scalar-relativistic CCSD(T) run on pair of neutral In and Sb atoms in vacuum, different orbitals for different spins, lowest state found (remark: unlike r2SCAN's) finished: number of spin-up minus spin-down electrons with the atoms 2.2 Å apart = 0.00
PBE0-D3(BJ) on r2SCAN+rVV10 geometries run on Si32C16O48H32 model of organosilicate glass (SiCOH) in which one bridge in four is CH2, one He atom, energetically preferred site in one glass model, centered 3.18 Å from the nearest atom of the unperturbed network, closest approach He–O at 3.17 Å (remark: not checked against measurements; the glass is a bond-switching model) finished: solution energy (relative to the free gas, negative if bound) = -0.04 eV
ωB97M-V//ωB97X-D3(BJ) run on the gas-phase dissociation ZnEt2(OMe2) → ZnEt(OMe2) + C2H5 (remark: not checked against measurements) finished: bond cleavage energy at 0 K = 2.93 eV
r2SCAN on r2SCAN+rVV10 geometries run on pristine ruthenium (0001) substrate, surface Ru atom (bonded to 9 Ru, and to Al of the adsorbate; level with the adsorbate-free surface's top heavy atom; one of 3 alike) beside reacted AlMe2Cl (split into CH3Al (on Ru), CH3 (on Ru) and Cl (on Ru)), adsorbed at a surface density of 0.99 × 10¹⁴ per cm² (remark: other products may be lower) finished: ground-state partial charge on Ru from Bader analysis = -0.46 e, Ru Bader charge (core-hole state, incl. hole charge) = -0.67 e, spread of the Ru 3d5/2 initial-state shifts across like atoms (highest minus lowest) = 0.06 eV
LAK on r2SCAN geometries run on amorphous In-Ga-Zn-O (In:Ga:Zn = 1:4:1), H atom (neighbours Ga at 1.74 Å (which has 4 O), Ga at 1.81 Å (4 O); nearest O at 2.44 and 2.44 Å) at an O vacancy holding one H (charge 0; as H on metal; the missing O was bonded to 3 Ga; nearest metals Ga at 1.8 Å, Ga at 2.0 Å, Ga at 2.3 Å, In at 2.9 Å and Zn at 3.1 Å) (remark: a learned potential made the glass; the structure isn't a minimum in HSE06; this form is never the stable one in HSE06) finished: l = 0 component of the spin population in the atom's PAW augmentation sphere = 0.002 electrons
r2SCAN on r2SCAN+rVV10 geometries run on 180° wall between polar domains on the (11-20) plane of wurtzite Al0.917Sc0.042B0.042N, armchair 180° wall, one random site decoration, 240 sites (remark: not checked against measurements) finished: wall energy = 269 mJ/m², average activation energy per unit wall area for moving a flat domain wall by one step = 276 mJ/m²
HSE06 on r2SCAN geometries run on amorphous In-Ga-Zn-O (In:Ga:Zn = 2:1:1), Zn atom (bonded to 4 O; 2.48 Å from the defect) at interstitial H (charge -1; as a hydroxyl; nearest metals Zn at 2.4 Å, Zn at 2.5 Å, In at 2.6 Å, In at 2.8 Å and In at 3.0 Å) (remark: such values missed their lab check; a learned potential made the glass; metals trap two of the electrons, and in HSE06 such forms are almost never as stable as charge +1; the sign means little, as η is near 1) finished: zinc-67 quadrupolar coupling C_Q = -16.0 MHz
DFT-LDA run on TiO2 (anatase, 8 f.u.) with Ti partially replaced by 1 La and 1 V, lowest-energy arrangement identified, unstressed, Cm, a ≤ b in the ideal anatase setting (remark: not checked against measurements; functionals give different space groups) finished: a-axis lattice constant = 3.685 Å, b = 3.783 Å, cell parameter along the c axis = 10.413 Å, cell volume per formula unit = 36.29 Å³, largest deviation of α, β or γ from 90° = 0.2 °
r2SCAN meta-GGA run on amorphous In-Ga-Zn-O (In:Ga:Zn = 1:1:4), O atom (bonded to 4 Zn; 3.50 Å from the defect) at interstitial H (charge -1; as H on metal; nearest metals In at 1.8 Å, In at 2.0 Å, Zn at 3.0 Å, Zn at 3.0 Å and Zn at 3.2 Å) (remark: not checked against measurements; a learned potential made the glass; usually not the lowest form at this charge; includes a lasting rearrangement of the glass; without the cell's charged background, about 0.2 eV higher per unit of positive charge; with the core hole its sign may differ) finished: initial-state oxygen 1s core-electron binding energy minus its mean value in the film without defects = 0.77 eV, initial-state chemical shift of the O 1s XPS binding energy from the same atom's defect-free value = -0.02 eV
HSE06 hybrid DFT run on HfO4Si [I4_1/amd], H–vacancy complex (H_i–V_Hf), charge 0, spin 1/2, about C1 symmetry, nucleus: H with 1 O at 0.97 Å, part of the defect, 2.74 Å from the atom with the most spin (remark: this charge is never the stable one) finished: ¹H A-tensor principal component of least magnitude = -3.02 MHz, middle principal ¹H HFC value by magnitude = -3.46 MHz, largest-magnitude principal value of the ¹H hyperfine tensor = 6.52 MHz
rev-vdW-DF2//r2SCAN+rVV10 run on bare InP(110), reaction Ga(CH3)3(g) → Ga(CH3)2* + CH3* (dissociative adsorption; Ga(CH3)2 goes to the P atom and CH3 to the In atom) at two bonded surface atoms (bare In and bare P), 1.47 nm² surface cell (remark: not checked against measurements) finished: E(pre-reaction complex) − E(surface) − E(gas-phase reactant) = -1.03 eV, reaction energy ΔE_r with respect to the isolated reactants = -1.11 eV
HSE06 hybrid DFT run on wurtzite GaN with 4.17% Li and 4.17% P on the cation sublattice, zero pressure, one Ga44Li2P2N48 SQS (remark: this method missed its lab check) finished: calculated band gap (counting any defect levels) = 2.96 eV
DFT (PBEsol) run on cluster of 2 Mo atoms on the bare GaAs(110) surface, lowest-energy motif found, surface reactions not excluded (remark: the same calculation in r2SCAN+rVV10 missed its lab check; it reacts with the surface, and a lower structure may well be missing) finished: E_b/n relative to isolated adatoms (positive = attractive) = 0.96 eV, per-atom energy with the bulk metal as zero = 2.35 eV, per-atom atomisation energy of the adsorbed cluster into gas-phase atoms, leaving the clean slab = 4.77 eV
LAK on r2SCAN geometries run on amorphous In-Ga-Zn-O (In:Ga:Zn = 5:1:3), In atom (neighbours O at 2.17, 2.19, 2.23, 2.25 and 2.35 Å; H at 1.82 Å; nearest metal Zn at 3.08 Å; 1.82 Å from the defect) at an O vacancy holding two H (charge 0; as two H on metals; the missing O was bonded to 2 In and 1 Zn; nearest metals In at 2.1 Å, In at 2.1 Å, Zn at 2.2 Å, In at 3.2 Å and Zn at 3.2 Å) (remark: such values missed their lab check, which had only other elements; a learned potential made the glass) finished: ¹¹⁵In quadrupolar coupling constant C_Q = -253 MHz, EFG tensor asymmetry = 0.73
HSE06 hybrid DFT run on Al2Mg [I4_1/amd], r2SCAN-relaxed structure finished: ballistic-limit conductance per cross-sectional area, current crossing the (001) plane = 0.921 ×10¹⁵ S/m², ballistic-limit conductance per cross-sectional area, current crossing the (100) plane = 1.00 ×10¹⁵ S/m², ballistic-limit conductance per cross-sectional area, current crossing the (110) plane = 1.04 ×10¹⁵ S/m², ballistic-limit conductance per cross-sectional area, current crossing the (101) plane = 1.00 ×10¹⁵ S/m², ballistic-limit conductance per cross-sectional area, current crossing the (111) plane = 1.04 ×10¹⁵ S/m²
r2SCAN meta-GGA run on amorphous InGaZnO4 of low density (5.53 g/cm³), O atom (neighbours In at 2.07 Å (which has 4 O), Zn at 2.21 Å (5 O), In at 2.27 Å (5 O), In at 2.30 Å (4 O); 2.76 Å from the defect) at an O vacancy (charge +1; the missing O was bonded to 1 In, 1 Ga and 1 Zn; nearest metals In at 2.3 Å, Zn at 2.3 Å, Ga at 2.6 Å, Zn at 3.2 Å and Zn at 3.4 Å) (remark: a learned potential made the glass; it may ionize in a larger cell) finished: l = 0 component of the spin population in the atom's PAW augmentation sphere = 0.010 electrons, p component of the local spin magnetization in the PAW sphere = 0.064 electrons